DFT results

compound	symmetry	method	bulk modulus B0 [GPa]
Zr₆ZnO	P1̄	r2SCAN meta-GGA	112
Na₅GaGe₂	P2₁/m	r2SCAN meta-GGA	22
NiPdZn5	P4/mmm	r2SCAN meta-GGA	120
AgP₂	P2₁/c	r2SCAN meta-GGA	72